[rev-vdW-DF2] atomic H adsorbed on Mo(110) precovered with 6.2 I per nm², 1.12 nm² cell: shortest bond from adsorbate H to surface Mo = 1.92 Å